Simulation summary

With r²SCAN, we obtain for KHgBr3 (space group Pm-3m) a B0 of 28 GPa.
Calculations on In2BiAs (space group P-4m2) (lattice fixed to that of In2BiSb) with r²SCAN yield a B0 of 26 GPa.
With PET-OMat-S (machine-learned potential), we obtain for BAlPSb (space group I212121) a B0 of 83 GPa.
With PET-OMat-S (machine-learned potential), we obtain for Fe5Si (space group P-62m) a B0 of 115 GPa.
Calculations on WRu8 (space group I4/mmm) with GGA-PBEsol yield a B0 of 339 GPa.
Calculations on Mg2Cd2TeSe3 (space group Cm) with PET-OMAD-S (machine-learned potential) yield a B0 of 45 GPa.
With HSE, we obtain for Sr3Tl (space group P4/mmm) a B0 of 17 GPa.
With GGA-PBEsol, we obtain for PtPdCuGa (space group P4mm) a B0 of 196 GPa.
Calculations on MgZn3SSe3 (space group P3m1) with SG4 yield a B0 of 63 GPa.
With PET-OMat-S (machine-learned potential), we obtain for Cu4CdHgCl8 (space group Amm2) a B0 of 16 GPa.
With r2SCAN+D3(BJ), we obtain for Cu2Te (space group C2/m) a B0 of 44 GPa.
Calculations on HfTaFe4 (space group P-3m1) with MACE-MPA-0 (machine-learned potential) yield a B0 of 170 GPa.
Calculations on Ga2Al3AsSb4 (space group Cm) with PET-OMat-S (machine-learned potential) yield a B0 of 49 GPa.
With GGA-PBEsol, we obtain for MnZnF4 (space group Pnc2) (remark: not the ground state) a B0 of 92 GPa.
Calculations on RuCuCo (space group P3m1) with PET-OMat-S (machine-learned potential) yield a B0 of 186 GPa.
Calculations on La2CI2 (space group P-3m1) with r2SCAN+D3(BJ) yield a B0 of 31 GPa.
With rigid-ion Morse (force field), we obtain for Ba2SrZr3O9 (space group Pmm2) (remark: doubtful) a B0 of 181 GPa.
With MACE-MPA-0 (machine-learned potential), we obtain for CrTi3C2N2 (space group P-6m2) a B0 of 275 GPa.
With SevenNet-l3i5 (machine-learned potential), we obtain for In6AlAs6Sb (space group R3m) a B0 of 49 GPa.
With SevenNet-l3i5 (machine-learned potential), we obtain for Ba2CdWO6 (space group Fm-3m) (lattice fixed to that of Ba2ZnWO6) a B0 of 177 GPa.
With PET-MAD-S 1.6 (machine-learned potential), we obtain for La3Cu2Ga4 (space group C2/m) a B0 of 58 GPa.
Calculations on SrCaPd2Cd4Si2 (space group C2) with PET-OMAD-S (machine-learned potential) yield a B0 of 66 GPa.
With r²SCAN, we obtain for CuAgSbO3 (space group Pc) a B0 of 82 GPa.
Calculations on Pd with SevenNet-l3i5 (machine-learned potential) yield a B0 of 166 GPa. As measured, it has a bulk modulus of 181 GPa (fcc).